When oxygen trapped by the titanium vacancy in orthorhombic titanium disilicide in Fddd, no. 70 (O at a site neighboring 2 Si) is calculated with r2SCAN+rVV10 on rescaled r2SCAN geometries (remark: not checked against measurements), the binding energy of interstitial oxygen to the vacancy excluding ZPE (positive for attraction) is 1.62 eV and the E<sub>b</sub>(O–vacancy) for interstitial O (positive = bound, incl. r²SCAN ZPE) is 1.63 eV.

We ran rev-vdW-DF2 on the reaction cyclo[C(CH2CH3)CHCH(O)CHCHCH]* → PhEt* + O* on Mo(111) (PhEt: ethylbenzene) (remark: this method missed its lab check) and found that its intrinsic activation energy of the surface step, from the adsorbed reactant is 0.22 eV.

When SiMe3Cl adsorbed on bare Ge(100), with buckled dimers (p(2×2)) (coverage 0.78 per nm², intact) is calculated with r2SCAN+rVV10, the d<sub>min</sub>(Cl_ads-Ge_surf) is 2.71 angstrom and the largest change in Si–Cl bond distance upon adsorption is 0.050 angstrom.

We ran CCSD(T)//ωB97X-D3(BJ) on the gas-phase dissociation InHEt → InH + C2H5 (remark: not checked against measurements) and found that its BDE at 0 K is 0.88 eV.

We ran r2SCAN+rVV10//rev-vdW-DF2 on the reaction cyclo[CH(SiH)CHCHCHCH]* → (Cp)* + SiH* on Ni/Si-terminated NiSi(010) (axes b < a < c) (remark: not checked against measurements) and found that its Δ<sub>r</sub>E for separately adsorbed species is -0.26 eV.

When one Pt atom on a free-standing 1H-MoSe<sub>2</sub> monolayer with a top-bottom Se vacancy pair at the closest possible separation (at its adsorption site) is calculated with r2SCAN+rVV10 (remark: this method missed its lab check), the distance of the atom from the monolayer mid-plane is 1.97 angstrom.

We ran transition-state theory on HSE06-D3(BJ)//r2SCAN+rVV10 on HfI4 adsorbed on amorphous TiO<sub>2</sub> with 4.1 OH per 100 Å² of surface (lateral cell area: 1.46 nm²) (remark: not checked against measurements; one patch of a glass that a learned potential made) and found that its Arrhenius E<sub>a</sub> for molecular desorption at 250 °C is 2.65 eV, its log10 of the first-order rate constant for molecular desorption in s⁻¹ at 150 °C is -13.0, its log10 of the first-order rate constant for molecular desorption in s⁻¹ at 250 °C is -6.9, its log10 of the first-order rate constant for molecular desorption in s⁻¹ at 350 °C is -2.8 and its log10 of the first-order rate constant for molecular desorption in s⁻¹ at 450 °C is 0.1.

When a pair of neutral V and Zn atoms in vacuum (lowest electronic state found, relative to the separated-atom limit) is calculated with scalar-relativistic MP2 (remark: not checked against measurements; less sure, as one determinant describes the pair poorly), the interatomic potential at 1.4 Å is 16.24 eV.

We ran ωB97M-V//ωB97X-D3(BJ) on gaseous WH2Cl3⁺ (singlet, cation of: trichlorodihydridotungsten) and found that its ΔE(singlet → triplet) excluding zero-point energy is 0.31 eV.

We ran transition-state theory on HSE06-D3(BJ)//r2SCAN+rVV10 on the reaction O-H* + Hf(NMe2)4 → O-Hf(NMe2)3* + HNMe2 (Hf(NMe2)4 = tetrakis(dimethylamido)hafnium) at a full inhibitor layer of acetylacetone (enol) (bound by Hacac + OH* → C5H7O2* + H2O; 3.1 per nm²) on amorphous Ta<sub>2</sub>O<sub>5</sub> with 4.7 OH per 100 Å² of surface (A = 1.27 nm², P = 10 Pa) (remark: not checked against measurements; from a constrained structure, not a true saddle; one patch of a glass that a learned potential made; the separated products may be too high; the slab has a lower form; with estimated vibrations) and found that its base-10 logarithm of the per-site net rate in s⁻¹ at 150 °C, assuming no competing reactions is -6.0, its base-10 logarithm of the per-site net rate in s⁻¹ at 250 °C, assuming no competing reactions is -6.2 and its base-10 logarithm of the per-site net rate in s⁻¹ at 350 °C, assuming no competing reactions is -6.3.

We ran PBEsol at r2SCAN's lattice on C on As's site in CuAu-I ordered InGaAs2 in P-4m2 (In and Ga in alternate (001) planes (the real alloy is mostly random), charge -1, C2v symmetry, local vibrational mode: the 3rd highest of 3) and found that its harmonic mode frequency ω (64-site supercell, Brillouin zone sampled at one point) is 489 cm⁻¹.

When the reaction WOBr* → WBr* + O* on W(110) is calculated with rev-vdW-DF2 (remark: this method missed its lab check; further bonds break past the saddle), the intrinsic activation energy of the surface step, from the adsorbed reactant is 1.04 eV.

We ran binary-encounter-Bethe (BEB) theory on Hartree-Fock orbitals with an ωB97M-V threshold on gaseous BH3(NH3) (name: amminetrihydridoboron) (remark: not checked against measurements) and found that its electron-impact TICS at 12 eV is 0.391 Å², its electron-impact TICS at 15 eV is 1.31 Å², its electron-impact TICS at 20 eV is 2.68 Å², its electron-impact TICS at 30 eV is 4.79 Å², its electron-impact TICS at 50 eV is 6.31 Å² and its electron-impact TICS at 70 eV is 6.55 Å².

We ran scalar-relativistic r2SCAN on a pair of neutral Li and W atoms in vacuum (lowest electronic state found, head-on collision, vs. center-of-mass energy) (remark: not checked against measurements; lacks spin-orbit coupling, which matters here) and found that its distance of closest approach at 1 eV is 1.815 angstrom, its distance of closest approach at 3 eV is 1.616 angstrom, its distance of closest approach at 10 eV is 1.264 angstrom, its distance of closest approach at 30 eV is 1.000 angstrom and its distance of closest approach at 100 eV is 0.742 angstrom.

We ran HSE06 on r2SCAN geometries on an O atom (bonded to 1 In, 1 Ga and 2 Zn; 3.26 Å from the defect) at an O vacancy holding one H (charge +1; as H on metal; the missing O was bonded to 2 In, 1 Ga and 1 Zn; nearest metals Ga at 2.0 Å, In at 2.3 Å, Zn at 2.3 Å, In at 2.4 Å and Zn at 3.3 Å) in a-InGaZnO<sub>4</sub> (remark: such values missed their lab check; a learned potential made the glass) and found that its ¹⁷O C_Q is -2.53 MHz.

When the gas-phase EI fragmentation pathway TiCl<sub>3</sub>(O<sub>2</sub>CH) + e⁻ → [TiCl<sub>3</sub>]⁺ + O<sub>2</sub>CH + 2e⁻ is calculated with PBE0-D3(BJ)//ωB97X-D3(BJ) (remark: not checked against measurements), the 0 K thermochemical limit for the reaction is 12.78 eV.